{"compound": "gas-phase ion-pair formation e⁻ + HfCl3(NMe2) → HfCl2(NMe2)⁺ + Cl⁻ + e⁻", "method": "B2GP-PLYP-D3(BJ)//ωB97X-D3(BJ)", "remark": "not checked against measurements", "thermochemical threshold energy at 0 K [eV]": 8.58}
{"compound": "gas-phase reaction e + CrO2F → CrOF + O⁺ + 2e", "method": "CCSD(T)//ωB97X-D3(BJ)", "remark": "not checked against measurements; some of this molecule's thresholds have a large triples correction; spin-contaminated", "thermochemical threshold energy at 0 K [eV]": 18.28}
{"compound": "gas-phase dissociative electron attachment e⁻ + SeMe2 → SeMe + CH3⁻", "method": "B2GP-PLYP-D3(BJ)//ωB97X-D3(BJ)", "remark": "not checked against measurements", "thermochemical threshold energy at 0 K [eV]": 2.59}
{"compound": "SiI⁺ formation from gas-phase SiFI (e⁻ + SiFI → SiI⁺ + F + 2e⁻)", "method": "PBE0-D3(BJ)//ωB97X-D3(BJ)", "remark": "not checked against measurements", "thermochemical threshold energy at 0 K [eV]": 13.26}
{"compound": "gas-phase dissociative ionization e⁻ + Mn(EtCp)2 → Mn(EtCp)⁺ + EtCp + 2 e⁻", "method": "ωB97M-V//ωB97X-D3(BJ)", "remark": "not checked against measurements; a ground state's spin is unsure", "thermochemical threshold energy at 0 K [eV]": 9.55}
{"compound": "gas-phase reaction e + CrO2H2 → Cr(O)H2⁺ + O + 2e with rearrangement of the fragment ion", "method": "ωB97M-V//ωB97X-D3(BJ)", "remark": "not checked against measurements; unsure, as CCSD(T) disagrees; the double hybrid and the other functionals disagree", "thermochemical threshold energy at 0 K [eV]": 12.44}
{"compound": "gas-phase ion-pair formation e⁻ + CoCp(CO)(NH3) → Co(CO)(NH3)⁺ + Cp⁻ + e⁻", "method": "B2GP-PLYP-D3(BJ)//ωB97X-D3(BJ)", "remark": "not checked against measurements; a ground state's spin is unsure; spin-contaminated", "thermochemical threshold energy at 0 K [eV]": 6.21}
{"compound": "dissociative electron attachment to gas-phase AuI producing Au⁻ and I", "method": "ωB97M-V//ωB97X-D3(BJ)", "remark": "not checked against measurements; includes a large, rough spin-orbit shift", "thermochemical threshold energy at 0 K [eV]": 0.37}
{"compound": "the gas-phase dissociative ionization e⁻ + RuCpH(CO)2 → RuCpH(CO) + CO⁺ + 2 e⁻", "method": "B2GP-PLYP-D3(BJ)//ωB97X-D3(BJ)", "remark": "not checked against measurements", "thermochemical threshold energy at 0 K [eV]": 16.70}
{"compound": "reaction MoO2Br(g) + e⁻ → MoO2(g) + Br⁻(g)", "method": "ωB97M-V//ωB97X-D3(BJ)", "remark": "not checked against measurements", "thermochemical threshold energy at 0 K [eV]": 0.59}
{"compound": "gas-phase reaction e + TaCl3Br → TaCl2Br + Cl⁺ + 2e", "method": "r²SCAN-D4//ωB97X-D3(BJ)", "remark": "not checked against measurements; a ground state's spin is unsure", "thermochemical threshold energy at 0 K [eV]": 17.58}
{"compound": "the gas-phase ion-pair formation e⁻ + SiFCl2I → SiFCl2⁺ + I⁻ + e⁻", "method": "r²SCAN-D4//ωB97X-D3(BJ)", "remark": "not checked against measurements", "thermochemical threshold energy at 0 K [eV]": 8.36}
{"compound": "gas-phase dissociative electron attachment e⁻ + In(NHMe) → In + NHMe⁻", "method": "r²SCAN-D4//ωB97X-D3(BJ)", "remark": "not checked against measurements", "thermochemical threshold energy at 0 K [eV]": 2.30}
{"compound": "gas-phase dissociative electron attachment e⁻ + Te(vinyl)Cl → Te(vinyl)⁻ + Cl", "method": "CCSD(T)//ωB97X-D3(BJ)", "remark": "not checked against measurements", "thermochemical threshold energy at 0 K [eV]": 0.62}
{"compound": "gas-phase dissociative ionization e⁻ + Ru(allyl)I(CO) → Ru(allyl)I + CO⁺ + 2 e⁻", "method": "PBE0-D3(BJ)//ωB97X-D3(BJ)", "remark": "not checked against measurements", "thermochemical threshold energy at 0 K [eV]": 16.12}
{"compound": "the gas-phase ion-pair formation e⁻ + GeH2(OH2) → GeH(OH2)⁺ + H⁻ + e⁻", "method": "CCSD(T)//ωB97X-D3(BJ)", "remark": "not checked against measurements", "thermochemical threshold energy at 0 K [eV]": 8.74}